{"compound": "isolated slab with 6 metal-atom layers built from bulk P21/c Hf0.5Zr0.5O2 in the (001) orientation", "system": "ordered in alternate Hf and Zr planes, 1×2 simulation cell, zero adsorbate coverage", "method": "r2SCAN+rVV10", "remark": "not checked against measurements", "surface stress along the 5.11 Å cell edge (tensile positive) [N/m]": -0.45, "surface stress component perpendicular to the 5.11 Å axis (positive in tension) [N/m]": 2.27, "unsigned shear surface stress along the cell's 5.11 Å side [N/m]": 0.10}